Crystal, Symmetry, Case, Theory, Remark, Result
Zn2PtCo, "Fm-3m, no. 225", "Cu at the Zn position (Cu_Zn), 1 out of 16", HSE06 hybrid DFT, -, mean density of states in a window of roughly ±0.4 eV centred on E_F 0.272 states/eV per atom
FeMn3Ti4, "P4/mmm, no. 123", "Zr at the Ti position (Zr_Ti) (next to 8 Mn), 1 out of 16", DFT (PBEsol), -, mean density of states in a window of roughly ±0.4 eV centred on E_F 0.995 states/eV per atom; spin polarization P close to the Fermi level -30.36 %; total magnetic moment per cell 6.576 Bohr magnetons; maximum local spin moment 0.868 Bohr magnetons
Nb3CaO6, "Immm, no. 71", -, WC, -, mean density of states in a window of roughly ±0.4 eV centred on E_F 0.409 states/eV per atom
Ga2RhLi, "Fm-3m, no. 225", "neutral vacancy on the Li sublattice (V_Li), cell size N_atoms = 64", DFT (PBEsol), -, mean density of states in a window of roughly ±0.4 eV centred on E_F 0.374 states/eV per atom
ε-FeSi-type NiSi, -, "Cu at the Ni position (Cu_Ni), 1 out of 16", DFT (PBEsol), "doubtful: the average over energy may be far from the value at the Fermi level itself, and can even change the other way", mean density of states in a window of roughly ±0.4 eV centred on E_F 0.381 states/eV per atom
Al5PtMg, "P4/mmm, no. 123", "neutral Mg-on-Pt antisite defect (Mg_Pt), cell size N_atoms = 28", HSE06 hybrid DFT, -, mean density of states in a window of roughly ±0.4 eV centred on E_F 0.292 states/eV per atom
Rh6MgSiAs3, "P-6m2, no. 187", "Cd at the Mg position (Cd_Mg), 25% Cd doping", HSE06 hybrid DFT, -, mean density of states in a window of roughly ±0.4 eV centred on E_F 0.320 states/eV per atom
ordered CoAs0.25Sb0.75, "Pmm2, no. 25", "Bi at the As position (Bi_As), 1 out of 4", HSE06 hybrid DFT, -, mean density of states in a window of roughly ±0.4 eV centred on E_F 0.488 states/eV per atom
NiCoFe2, "Cm, no. 8", -, r²SCAN+rVV10, -, mean density of states in a window of roughly ±0.4 eV centred on E_F 0.885 states/eV per atom; spin polarization P close to the Fermi level -68.44 %; maximum local spin moment 2.854 Bohr magnetons
Zn5Pd6Hf, "Cmmm, no. 65", -, r²SCAN+SOC, -, mean density of states in a window of roughly ±0.4 eV centred on E_F 0.311 states/eV per atom
Y4SiGeTe2, "P2/m, no. 10", "Bi at the Te position (Bi_Te) (site 1 of 2), 1 out of 8", DFT (PBEsol), -, mean density of states in a window of roughly ±0.4 eV centred on E_F 0.342 states/eV per atom
HfZn3AlGa2, C2/m, -, DFT (PBEsol), -, mean density of states in a window of roughly ±0.4 eV centred on E_F 0.301 states/eV per atom; G_VRH 52.59 GPa; Young's modulus (Voigt–Reuss–Hill average) 131.8 GPa; Γ-point frequency of the computational cell's topmost phonon branch 338.2 cm-1; ΔH_mix relative to HfZn3Ga3 (R-3m) and HfZn3Al3 (R-3m) -4.329 meV/atom; Poisson's ratio ν_H in the Hill approximation 0.253
Pt4S4Se3Te, "Pm, no. 6", "Cl at the S position (Cl_S) (site 3 of 4), 1 out of 8", r²SCAN+D3(BJ), -, mean density of states in a window of roughly ±0.4 eV centred on E_F 0.231 states/eV per atom
GaIr2Ca2Si, "P4mm, no. 99", "Y at the Ca position (Y_Ca) (8-fold site), 1 out of 8", HSE06 hybrid DFT, -, mean density of states in a window of roughly ±0.4 eV centred on E_F 0.352 states/eV per atom
ordered Ta0.5Nb0.5Mo3, "P4/mmm, no. 123", "neutral Ta-on-Nb antisite defect (Ta_Nb), cell size N_atoms = 32", rev-vdW-DF2, -, mean density of states in a window of roughly ±0.4 eV centred on E_F 0.531 states/eV per atom
Sn3Pt2, "P63/mmc, no. 194", "Ag at the Pt position (Ag_Pt), 25% Ag doping", HSEsol, -, mean density of states in a window of roughly ±0.4 eV centred on E_F 0.280 states/eV per atom
ZnCu2Sr2, "C2/m, no. 12", "Au at the Cu position (Au_Cu), 1 out of 14", SOGGA, -, mean density of states in a window of roughly ±0.4 eV centred on E_F 0.541 states/eV per atom
γ-AlTi, "P4/mmm, no. 123", "Rh at the Ti position (Rh_Ti), 6.25% Rh doping", SCAN+rVV10, -, mean density of states in a window of roughly ±0.4 eV centred on E_F 0.791 states/eV per atom
PtCo2Te4, "Fd-3m, no. 227", -, DFT-LDA, -, mean density of states in a window of roughly ±0.4 eV centred on E_F 0.465 states/eV per atom
Cu2CoGeS4, I-42m, -, DFT (PBEsol), "not the ground state; doubtful: the moment doesn't fit the electron count, so bands are partly filled on this k-mesh", mean density of states in a window of roughly ±0.4 eV centred on E_F 0.480 states/eV per atom; spin polarization P close to the Fermi level -42.35 %; maximum local spin moment 1.826 Bohr magnetons
AgMgF4, "P21/c, no. 14", "neutral vacancy on the F sublattice (V_F) (3-fold site), cell size N_atoms = 24", rev-vdW-DF2, -, mean density of states in a window of roughly ±0.4 eV centred on E_F 0.351 states/eV per atom
Mn4NbZr, "F-43m, no. 216", "Cr at the Nb position (Cr_Nb), 1 out of 4", N12, -, mean density of states in a window of roughly ±0.4 eV centred on E_F 1.486 states/eV per atom; spin polarization P close to the Fermi level 10.36 %; total magnetic moment per cell 9.799 Bohr magnetons; maximum local spin moment 0.711 Bohr magnetons
PtCaSiGe2, "I4mm, no. 107", "Sc at the Ca position (Sc_Ca), 1 out of 5", DFT (PBEsol), -, mean density of states in a window of roughly ±0.4 eV centred on E_F 0.313 states/eV per atom
Sr2RhPtN, P4/mmm, "O substituting for N, 16.7% O", DFT-LDA, -, mean density of states in a window of roughly ±0.4 eV centred on E_F 0.373 states/eV per atom